First-principles data

the transition state of the gas-phase silylation Pt(MeCp)(CH3)3 + SiH2Cl2 → Pt(SiHCl2)(MeCp)(CH3)2 + CH4 (singlet path, step 2 of 2) was studied in ωB97X-D3(BJ), where its Pt-C internuclear distance for the bond broken in going from reactants to products equals 2.11 Å, its Mayer bond order for the platinum–carbon bond that undergoes cleavage in the reaction equals 0.81, its H-Si internuclear distance for the bond broken in going from reactants to products equals 2.52 Å, its Mayer bond order for the hydrogen–silicon bond that undergoes cleavage in the reaction equals 0.06, its Pt-Si bond distance (bond that forms during the reaction) equals 2.31 Å and its Pt-Si Mayer bond order (bond formed by the reaction) equals 0.72. An O atom (bonded to 3 Ga; 3.07 Å from the defect) at an O vacancy holding two H (charge +2; as one H on metal and a hydroxyl; the missing O was bonded to 1 In and 2 Ga; nearest metals In at 1.8 Å, Ga at 1.8 Å, Ga at 2.7 Å, Ga at 2.9 Å and Ga at 3.5 Å) in indium gallium oxide (amorphous, 3 In per 1 Ga) was studied in HSE06 on r2SCAN geometries (remark: such values missed their lab check; a learned potential made the glass), where its ¹⁷O quadrupolar coupling constant C_Q equals 7.24 MHz. Within GGA-PBEsol, the band of the antisymmetric N-H stretch of hydrogen-bonded NH2 bonded to Hf and Si (one mode per cell) at the reacting site after the step N-H* + Hf(OMe)4 → N-Hf(OMe)3* + MeOH on β-Si3N4(0001) surface terminated with 6.0 NH2 and 6.0 NH per nm² (slab model with a cell area of 1.5 nm²) (remark: not checked against measurements; the product may have lower forms) is found to have an IR intensity per cell with the field normal to the surface of 41 km/mol. gaseous GaH3(thf) (name: trihydrido(tetrahydrofuran)gallium) was studied in ωB97M-V//ωB97X-D3(BJ) (remark: not checked against measurements), where its vertical ionization potential equals 9.90 eV and its adiabatic ionization potential equals 8.68 eV. Within HSE06 ΔSCF on r2SCAN geometries, an O atom (of a hydroxyl; neighbours Zn at 1.98 Å (which has 4 O), Zn at 2.00 Å (4 O), Zn at 2.13 Å (4 O); H at 0.968 Å; 0.97 Å from the defect) at interstitial H (charge +1; as a hydroxyl; nearest metals Zn at 2.5 Å, Zn at 2.5 Å, Zn at 2.6 Å, Zn at 2.7 Å and Zn at 2.8 Å) in indium zinc oxide (amorphous, 1 In per 5 Zn) (remark: a learned potential made the glass; includes a lasting rearrangement of the glass; without the cell's charged background, about 0.2 eV higher per unit of positive charge) is found to have an O 1s core-level binding energy shift relative to the O average in the defect-free film of 2.57 eV. Within transition-state theory on RPBE//r2SCAN+rVV10, the reaction O-SiHMe2* + H2O → O-SiMe2(OH)* + H2 (co-reactant's ligand exchange; following O-H* + SiH2Me2 → O-SiHMe2* + H2; the grafted Si is bonded to one O of the surface) on amorphous SiO2 surface with an OH density of 4.1 nm⁻² (1.45 nm² simulation cell) (remark: r2SCAN+rVV10 missed its lab check on barriers; one patch of a glass that a learned potential made) is found to have a log₁₀ of the first-order rate constant for reaction from the adsorbed state, in s⁻¹, at 300 °C of -4.3. Within r2SCAN-D4//ωB97X-D3(BJ), dissociative ionization of gaseous AsHBr2 into AsHBr + Br⁺ + 2 e⁻ by electron impact (remark: not checked against measurements) is found to have a thermochemical threshold at 0 K of 14.43 eV. Within scalar-relativistic MP2, the fluorine–argon neutral-atom pair in isolation (lowest-energy electronic solution found, head-on encounter, energy as E_CM) (remark: not checked against measurements) is found to have a r_min(E = 1 eV) of 1.875 Å, a r_min(E = 3 eV) of 1.580 Å, a r_min(E = 10 eV) of 1.269 Å, a r_min(E = 30 eV) of 1.002 Å, a r_min(E = 100 eV) of 0.765 Å and a r_min(E = 300 eV) of 0.571 Å. A pair made of carbon replacing oxygen and an oxygen monovacancy in alpha-Al2O3 (R-3c, no. 167) (charge 0, C1 symmetry, local vibrational mode: the 2nd highest of 2, mainly a stretch of Al-C) was studied in HSE06 at r2SCAN's lattice (remark: its lab check passed, but had no case like this; may lie within the host's longitudinal optical band), where its ω_harm equals 892 cm-1. Within PBE0-D3(BJ)//ωB97X-D3(BJ), the gas-phase ion-pair formation e⁻ + GeH2(NCMe) → GeH(NCMe)⁺ + H⁻ + e⁻ (NCMe: acetonitrile) (remark: not checked against measurements) is found to have a thermochemical threshold at 0 K of 8.38 eV. Within r2SCAN+rVV10, H2O on the 2×1 reconstructed Ge(100) surface terminated by one H per dimer atom (adsorbed without dissociation, 0.78/nm²) is found to have an adsorbate charge state from Bader charge analysis (net charge, electron gain negative) of -0.03 e and a shift in the local vacuum level above the surface upon adsorption of -0.08 eV. Within ωB97M-V/SMD//B3LYP-D4, SiGe cluster model Si(GeH3)(OH)2-H undergoing Si-H oxidation by H2O2 in water (3 addl. explicit H2O, 1 M etchant, alt. path (not lowest found), stepwise oxidation) (remark: this method missed its lab check; probably too high, as this functional overestimates saddles with a long O-O bond) is found to have a Δ‡G at 25 °C (greatest increase from the reactants or any preceding local minimum) of 127.3 kJ mol⁻¹. Within scalar-relativistic Hartree-Fock, the magnesium–phosphorus neutral-atom pair in isolation (lowest state found, classical two-body scattering using the repulsive portion of V(R), COM collision energy) (remark: not checked against measurements) is found to have a momentum-transport cross section for collisions at 100 eV of 2.65 Å², a momentum-transport cross section for collisions at 300 eV of 1.41 Å², a momentum-transport cross section for collisions at 1000 eV of 0.640 Å² and a momentum-transport cross section for collisions at 3000 eV of 0.251 Å². Within r2SCAN+rVV10, the reaction Ga* + F* + Hdmae(g) → Ga(dmae)* + HF(g) (dmae = 2-dimethylaminoethoxide) at a top Ga atom (originally bonded to 3 F and 2 O) on fluorinated β-Ga2O3 (010) surface with an F coverage of 11.6 nm⁻² (in-plane supercell area: 1.37 nm2) (remark: not checked against measurements; the surface is metastable, as it has a lower form) is found to have a reaction energy ΔE for taking up the ligand of -1.65 eV. An O atom (bonded to 1 In, 1 Ga and 2 Zn; 3.17 Å from the defect) at interstitial H (charge -1; as a hydroxyl; nearest metals In at 2.5 Å, Zn at 2.6 Å, In at 2.6 Å, Ga at 2.8 Å and Zn at 2.8 Å) in amorphous InGaZnO4 cooled from the melt at 3 K/ps was studied in LAK on r2SCAN geometries (remark: such values missed their lab check; a learned potential made the glass; it may ionize in a larger cell; metals trap two of the electrons, and in HSE06 such forms are almost never as stable as charge +1), where its ¹⁷O quadrupolar coupling constant C_Q equals 2.29 MHz. Within GGA-PBEsol, the band of the antisymmetric Mo-N stretch of NH2 bonded to two Mo (one mode per cell) at the reacting site after the step NH3 → NH2* + H* (NH3 dissociates at a bond to H) on clean (110) surface of molybdenum (slab model with a cell area of 1.1 nm²) (remark: not checked against measurements; the product may have lower forms) is found to have an IR intensity per cell with the field normal to the surface of 0.0 km/mol. the reaction Ru(CH2CHCH2)2(cod)* → Ru(CH2CHCH2)(CH2CCH2)(cod)* + H* on Ru(0001) (cod: 1,5-cyclooctadiene) was studied in RPBE//rev-vdW-DF2 (remark: this method puts whole depositions too far uphill; a bond is so stretched that an adsorbate may be little more than its pieces), where its ΔE of reaction with adsorbates at infinite separation equals -0.76 eV. the first TS in the Si-Ge bond-breaking reaction of HF2⁻(aq) with the SiGe model cluster Si(GeH3)F2-GeH3 (3 further explicit waters, etchant at 1 mol/L, associative path; at this point: Si-F forms) was studied in ωB97M-V/SMD//B3LYP-D4, where its WBI of the Si–Ge bond to the leaving group equals 0.93, its IAO partial charge of the central Si equals 1.23 e, its IAO-derived partial atomic charge on the Ge being displaced equals 0.18 e and its Wiberg bond index (WBI) for the incipient Si–F bond equals 0.20. Within PBEsol on rescaled r2SCAN geometries, a single F atom inserted into amorphous W2N (zero-point energy omitted, average of the model structures) (remark: not checked against measurements; a cell of the glass isn't fully settled; leaves out a cell with no converged saddle; for H in metallic glasses such barriers are mostly above the measured ones; a learned potential made the glass) is found to have an energy barrier to permeation per permeating atom measured from gas-phase F2 of 0.08 eV. RuCl(CO)3 adsorbed on the (100) facet of RuAl with Al as the terminating layer was studied in RPBE//rev-vdW-DF2 (remark: the same calculation in rev-vdW-DF2 missed its lab check; some starts fell apart, so it may be short-lived), where its formation energy with Ru(s), CH4(g), H2O(g), HCl(g) and H2(g) as reference species equals 4.03 eV. Within r2SCAN + SOC, SrPd2As2 (I4/mmm) (r2SCAN structure) is found to have a ballistic conductance per unit area across the (001) plane of 0.589 ×10¹⁵ S/m², a ballistic conductance per unit area across the (100) plane of 0.457 ×10¹⁵ S/m², a ballistic conductance per unit area across the (110) plane of 0.454 ×10¹⁵ S/m², a ballistic conductance per unit area across the (101) plane of 0.476 ×10¹⁵ S/m² and a ballistic conductance per unit area across the (111) plane of 0.466 ×10¹⁵ S/m². In experiments on TaSi2 (P6222), the work function is 4.71 eV (298 K). The (11-21) surface plane of hexagonal TaSi2 (P6422, no. 181) (outer planes as cut: TaSi2/Si/TaSi/Si at depths of 0.0/0.3/0.4/1.8 Å) was studied in optB88-vdW//rev-vdW-DF2 (remark: not checked against measurements), where its workfunction equals 4.51 eV. Within r2SCAN+rVV10, a w-AlN(0001) capacitor (Au(111) electrodes, shorted, V = 0) (8 cation planes thick, fcc Au strained to fit the film, abrupt single-domain model, at the interface that the polarization points toward) (remark: not checked against measurements; the electrode is strained by up to 6.6%) is found to have an area-normalised count of contacts from film aluminum to electrode gold of 36.0 per nm², a smallest interatomic separation between film-side Al and electrode-side Au of 2.80 Å and a mean interfacial bond length between film Al and electrode Au of 2.86 Å. the gas-phase reaction CH3C(CH3)C(CH3)CH3 → dmbd + H2 (dmbd: 2,3-dimethylbutadiene) was studied in rev-vdW-DF2//PBE0-D3(BJ) (remark: the same calculation in ωB97M-V missed its lab check on main-group barriers), where its activation enthalpy ΔH‡ at 298 K, one step equals 218.2 kJ mol⁻¹. the gas-phase protolysis ZrF4 + HI → ZrF3I + HF was studied in ωB97X-D3(BJ), where its new Zr–I bond length in the first product equals 2.68 Å, its Mayer bond order of the new Zr-I bond in the first product equals 1.08, its Hirshfeld charge q(Zr) in the first product equals 0.88 e, its length of the new hydrogen–fluorine bond in the second reaction product equals 0.93 Å and its H–F Mayer bond order in the second product (new bond) equals 0.97. electron attachment to an isolated GeH(NH2)3 molecule with dissociation into neutral GeH(NH2)2 and the NH2⁻ anion was studied in ωB97M-V//ωB97X-D3(BJ) (remark: not checked against measurements), where its thermochemical threshold at 0 K equals 3.03 eV. Within HSE06 on r2SCAN+rVV10 geometries, a 5-layer stack of MoS2 in AbA BcB CaC AbA BaB stacking (sites lettered from the bottom, anions in capitals) (remark: not checked against measurements) is found to have a ⟨φ⟩_2 − ⟨φ⟩_1 (layer averages of the electrostatic potential at the atoms, numbered from the lowest layer) of -43.4 mV, a ⟨φ⟩_3 − ⟨φ⟩_2 (layer averages of the electrostatic potential at the atoms, numbered from the lowest layer) of -51.7 mV, a ⟨φ⟩_4 − ⟨φ⟩_3 (layer averages of the electrostatic potential at the atoms, numbered from the lowest layer) of -52.2 mV and a ⟨φ⟩_5 − ⟨φ⟩_4 (layer averages of the electrostatic potential at the atoms, numbered from the lowest layer) of -7.5 mV. Within a collision-limit estimate on CCSD(T)//PBE0-D3(BJ), the gas-phase reaction TeHI → TeH + I (remark: not checked against measurements; spin-orbit coupling is treated only roughly) is found to have a log10 of an upper bound on the high-pressure rate constant in s⁻¹ at 200 °C of -1.9, a log10 of an upper bound on the high-pressure rate constant in s⁻¹ at 300 °C of 1.0 and a log10 of an upper bound on the high-pressure rate constant in s⁻¹ at 400 °C of 3.1. the gas-phase reaction Ta(vinyl)F4 → TaHF4 + C2H2 was studied in ωB97M-V//PBE0-D3(BJ) (remark: not checked against measurements), where its ΔH‡_298K for a single step equals 197.7 kJ mol⁻¹, its ΔG‡ (298 K, 1 bar), one step equals 198 kJ mol⁻¹, its ΔG‡ (500 K, 1 bar), one step equals 198 kJ mol⁻¹ and its ΔG‡ (700 K, 1 bar), one step equals 199 kJ mol⁻¹. the cadmium–cesium neutral-atom pair in isolation (lowest state found, classical two-body scattering using the repulsive portion of V(R), COM collision energy) was studied in scalar-relativistic r2SCAN (remark: not checked against measurements), where its momentum-transport cross section for collisions at 100 eV equals 5.71 Å², its momentum-transport cross section for collisions at 300 eV equals 3.65 Å², its momentum-transport cross section for collisions at 1000 eV equals 2.08 Å² and its momentum-transport cross section for collisions at 3000 eV equals 1.12 Å². Within GGA-PBEsol, polar orthorhombic (Pca21) HfO2 with 12.5% Ce on the cation sites, the dopants clustered on neighbouring sites (zero stress, Hf28Ce4O64 supercell, single domain, axis 1 ∥ long axis, axis 3 ∥ P (fluorite reference)) (remark: not checked against measurements) is found to have an elastic stiffness C44 of 85 GPa, an elastic stiffness C55 of 81 GPa and an elastic stiffness C66 of 117 GPa. P on Si's site in WSi2 (I4/mmm) was studied in LAK + defect scattering theory (remark: not checked against measurements; only the initial slope, as a whole at.% may add far less; may not be converged with the cell's size), where its isotropic average of the dilute-limit defect resistivity per at.% equals 8.67 μΩ cm per at.%.